r2SCAN + spin-orbit coupling predicts that HfCo4Ni intermetallic (space group F-43m) has an orbital moment of Hf for a-axis magnetisation of -0.022 μ_B, an orbital moment of Co for a-axis magnetisation of 0.083 μ_B and an orbital moment of Ni for a-axis magnetisation of 0.051 μ_B.
r2SCAN+U predicts that SrAg2FeF8 (space group P2/m) has a band gap pressure coefficient of -20.1 meV/GPa, a calculated bandgap volume deformation potential α_V of 0.62 eV, a calculated hydrostatic deformation potential of the lowest direct gap (dE/d ln V) of 0.69 eV, a logarithmic volume derivative of the magnetic moment of 0.01 and an inverse volume compressibility of 30.9 GPa.